Simulation summary

HSEsol gives ZnTe in P4_2/mnm, #136 a magnetic moment per atom of 0.00 μ_B/atom.

HSEsol predicts that NaTl2SbCl6 in Fm-3m, #225 has a magnetic moment per atom of 0.00 μ_B/atom.

r2SCAN+U+rVV10 predicts that LiMn2Cl4 in P-3m1, #164 has a magnetic moment per atom of 0.00 μ_B/atom.

r2SCAN+U gives RbK2Mn2F7 in I4/mmm, #139 a magnetic moment per atom of 0.00 μ_B/atom.

r2SCAN predicts that SrEuCl2F2 in P4/nmm has a magnetic moment per atom of 1.17 μ_B/atom.

r2SCAN+rVV10 predicts that LiSrAgTe2 in P3m1, #156 has a magnetic moment per atom of 0.00 μ_B/atom.

r2SCAN+U predicts that Li2Ni3O6 in C2/m, #12 has a magnetic moment per atom of 0.00 μ_B/atom.

r2SCAN predicts that Mg2Mn3Pt5 in P4/m, #83 has a magnetic moment per atom of 0.00 μ_B/atom.